reaction MoH2(Cp)* → MoH2* + (Cp)* on Mo(111) by harmonic transition-state theory on rev-vdW-DF2 (remark: this method missed its lab check on barriers) => log10 of the forward rate constant in s⁻¹ (200 °C) 4.8, log10 of the forward rate constant in s⁻¹ (300 °C) 6.1, log10 of the forward rate constant in s⁻¹ (400 °C) 7.1, log10 of the backward rate constant in s⁻¹ (300 °C, per site at unit coverages) 6.2
decomposition of surface-bound Ru(CH$_{3}$C(CH$_{2}$)CC(CH$_{2}$)CH$_{3}$) to adsorbed Ru and adsorbed CH$_{3}$C(CH$_{2}$)CC(CH$_{2}$)CH$_{3}$ on ruthenium (10-11) by harmonic transition-state theory on RPBE//rev-vdW-DF2 (remark: only an estimate, as no saddle converged) => log10 of the forward rate constant in s⁻¹ (200 °C) 7.9, log10 of the forward rate constant in s⁻¹ (300 °C) 8.9, log10 of the forward rate constant in s⁻¹ (400 °C) 9.6, log10 of the backward rate constant in s⁻¹ (300 °C, per site at unit coverages) 3.7